DFT results

tetragonal BaIrGa (001) [P4/nmm, no. 129] by DFT-r2SCAN -> E$_{vac}$ − E$_{VBM}$ 2.08 eV
orthorhombic ScNiAl$_{2}$ [Cmcm, no. 63] by DFT-r2SCAN -> magnetic moment per atom 0.00 μ_B/atom